Calculated properties

optB88-vdW predicts that BaIrZr(1 0 0) surface (P4/nmm, no. 129) (9.3 Å film) (remark: doubtful: it includes the strain energy of another functional's geometry) has an E_surf of 1.10 J m⁻².
HSE gives the (010) surface of K2PbSSe (P21/m) (10.8 Å film) an E_surf of 0.21 J m⁻².
HISS predicts that CIn2Ni6(1 1 1) surface (Fm-3m, no. 225) (13.0 Å film) (remark: doubtful: it includes the strain energy of another functional's geometry) has an E_surf of 1.62 J m⁻².
GGA-PBEsol predicts that Fe2MnNi(11-20) surface (P-6m2, no. 187) (7.3 Å film) (remark: doubtful) has an E_surf of 3.19 J m⁻².